Computed values

Cs2KNp3S8 [R3m] | r2SCAN+rVV10 | Bader partial charge averaged over Cs sites: 0.81 e | Bader partial charge averaged over K sites: 0.85 e | Bader partial charge averaged over Np sites: 2.05 e | Bader partial charge averaged over S sites: -1.08 e
Ir₂SrBa₃O₉ [P-3m1] | r²SCAN | Bader partial charge averaged over Ba sites: 1.60 e | Bader partial charge averaged over Sr sites: 1.57 e | Bader partial charge averaged over Ir sites: 2.02 e | Bader partial charge averaged over O sites: -1.15 e
CoTa [R-3m] | r²SCAN | Bader partial charge averaged over Ta sites: 0.68 e | Bader partial charge averaged over Co sites: -0.68 e
Sn₂Mn₃ [R-3m] | r²SCAN | Bader partial charge averaged over Mn sites: 0.27 e | Bader partial charge averaged over Sn sites: -0.40 e
SnAl₅Sr₂Ba₃ [P-6m2] | r²SCAN | Bader partial charge averaged over Ba sites: 1.09 e | Bader partial charge averaged over Sr sites: 1.26 e | Bader partial charge averaged over Al sites: -0.73 e | Bader partial charge averaged over Sn sites: -2.15 e
Cu₂BaO₂ [I4₁/amd] | r²SCAN | Bader partial charge averaged over Ba sites: 1.51 e | Bader partial charge averaged over Cu sites: 0.51 e | Bader partial charge averaged over O sites: -1.26 e
K3InC12O12F18 [P-3] | r²SCAN | Bader partial charge averaged over K sites: 0.92 e | Bader partial charge averaged over In sites: 2.07 e | Bader partial charge averaged over C sites: 1.86 e | Bader partial charge averaged over O sites: -1.25 e | Bader partial charge averaged over F sites: -0.67 e
Ga₂CoTi₂ [I4₁/amd] | r²SCAN | Bader partial charge averaged over Ti sites: 1.24 e | Bader partial charge averaged over Co sites: -1.13 e | Bader partial charge averaged over Ga sites: -0.68 e
Ca2TiMoO6 [P21/c] | r2SCAN+U | Bader partial charge averaged over Ca sites: 1.60 e | Bader partial charge averaged over Ti sites: 2.37 e | Bader partial charge averaged over Mo sites: 2.35 e | Bader partial charge averaged over O sites: -1.32 e
TiNbO4 [Cmmm] | r2SCAN+U | Bader partial charge averaged over Ti sites: 2.25 e | Bader partial charge averaged over Nb sites: 2.75 e | Bader partial charge averaged over O sites: -1.25 e
LiCdTeI [R3m] | r2SCAN+rVV10 | Bader partial charge averaged over Li sites: 0.89 e | Bader partial charge averaged over Cd sites: 0.64 e | Bader partial charge averaged over Te sites: -0.76 e | Bader partial charge averaged over I sites: -0.77 e
Np₂AcF₁₁ [Ibam] | r2SCAN+U | Bader partial charge averaged over Ac sites: 2.55 e | Bader partial charge averaged over Np sites: 2.87 e | Bader partial charge averaged over F sites: -0.75 e
PaAgBa₂S₅ [Cmc2₁] | r2SCAN+rVV10 | Bader partial charge averaged over Ag sites: 0.33 e | Bader partial charge averaged over Ba sites: 1.48 e | Bader partial charge averaged over Pa sites: 2.30 e | Bader partial charge averaged over S sites: -1.12 e
InNi₆Ca₁₂ [Im-3] | r²SCAN | Bader partial charge averaged over Ca sites: 1.18 e | Bader partial charge averaged over Ni sites: -1.78 e | Bader partial charge averaged over In sites: -2.68 e
PaCr₂ZnO₈ [F222] | r2SCAN+U | Bader partial charge averaged over Zn sites: 1.47 e | Bader partial charge averaged over Cr sites: 2.06 e | Bader partial charge averaged over Pa sites: 3.05 e | Bader partial charge averaged over O sites: -1.08 e
ReAmRa₂O₆ [Fm-3m] | r²SCAN | Bader partial charge averaged over Ra sites: 1.61 e | Bader partial charge averaged over Am sites: 2.01 e | Bader partial charge averaged over Re sites: 2.53 e | Bader partial charge averaged over O sites: -1.29 e
Li₃KGeO₄ [P-1] | r²SCAN | Bader partial charge averaged over K sites: 0.82 e | Bader partial charge averaged over Li sites: 0.89 e | Bader partial charge averaged over Ge sites: 2.36 e | Bader partial charge averaged over O sites: -1.47 e
Mo₃NbTa₂ [P4/mmm] | r²SCAN | Bader partial charge averaged over Ta sites: 0.56 e | Bader partial charge averaged over Nb sites: 0.58 e | Bader partial charge averaged over Mo sites: -0.56 e
Ga₂Ag₄Sr [Cmmm] | r²SCAN | Bader partial charge averaged over Sr sites: 1.42 e | Bader partial charge averaged over Ag sites: -0.29 e | Bader partial charge averaged over Ga sites: -0.13 e
CoBa₂TeO₆ [Fm-3m] | r2SCAN+U | Bader partial charge averaged over Ba sites: 1.60 e | Bader partial charge averaged over Co sites: 1.47 e | Bader partial charge averaged over Te sites: 3.37 e | Bader partial charge averaged over O sites: -1.34 e
GaNiFrF₆ [Imma] | r2SCAN+U | Bader partial charge averaged over Fr sites: 0.96 e | Bader partial charge averaged over Ni sites: 1.52 e | Bader partial charge averaged over Ga sites: 2.21 e | Bader partial charge averaged over F sites: -0.78 e
Y8AsP3Te4 [R-3m] | r2SCAN+rVV10 | Bader partial charge averaged over Y sites: 1.74 e | Bader partial charge averaged over As sites: -1.99 e | Bader partial charge averaged over P sites: -2.10 e | Bader partial charge averaged over Te sites: -1.42 e
Mn₂AsP [P-6m2] | r²SCAN | Bader partial charge averaged over Mn sites: 0.91 e | Bader partial charge averaged over As sites: -0.79 e | Bader partial charge averaged over P sites: -1.02 e
CaLiSi₂ [Pnma] | r²SCAN | Bader partial charge averaged over Li sites: 0.85 e | Bader partial charge averaged over Ca sites: 1.38 e | Bader partial charge averaged over Si sites: -1.12 e
IrHo [Pm-3m] | r²SCAN | Bader partial charge averaged over Ho sites: 1.58 e | Bader partial charge averaged over Ir sites: -1.58 e
PaCs₂Se₃ [C2/m] | r2SCAN+rVV10 | Bader partial charge averaged over Cs sites: 0.77 e | Bader partial charge averaged over Pa sites: 2.12 e | Bader partial charge averaged over Se sites: -1.22 e
AgNi₃La₂Sb₄ [P-4m2] | r²SCAN | Bader partial charge averaged over La sites: 1.55 e | Bader partial charge averaged over Ni sites: -0.38 e | Bader partial charge averaged over Ag sites: -0.32 e | Bader partial charge averaged over Sb sites: -0.41 e
CsNa₂Fe₃P₄O₁₄Cl [C2/c] | r2SCAN+U | Bader partial charge averaged over Cs sites: 0.90 e | Bader partial charge averaged over Na sites: 0.90 e | Bader partial charge averaged over Fe sites: 1.53 e | Bader partial charge averaged over P sites: 3.87 e | Bader partial charge averaged over O sites: -1.57 e | Bader partial charge averaged over Cl sites: -0.75 e
Mg2Ru5GaB2 [Pmc21] | r²SCAN | Bader partial charge averaged over Mg sites: 1.62 e | Bader partial charge averaged over Ru sites: -0.59 e | Bader partial charge averaged over Ga sites: 0.24 e | Bader partial charge averaged over B sites: -0.27 e
GaZnIrTi [F-43m] | r²SCAN | Bader partial charge averaged over Ti sites: 1.40 e | Bader partial charge averaged over Ir sites: -1.83 e | Bader partial charge averaged over Zn sites: 0.13 e | Bader partial charge averaged over Ga sites: 0.29 e
PuSc₂Li₃Se₆ [C2/m] | r²SCAN | Bader partial charge averaged over Li sites: 0.91 e | Bader partial charge averaged over Sc sites: 1.81 e | Bader partial charge averaged over Pu sites: 1.72 e | Bader partial charge averaged over Se sites: -1.34 e
HoNaK₂Cl₆ [P2₁/c] | r2SCAN+rVV10 | Bader partial charge averaged over K sites: 0.87 e | Bader partial charge averaged over Na sites: 0.88 e | Bader partial charge averaged over Ho sites: 2.12 e | Bader partial charge averaged over Cl sites: -0.79 e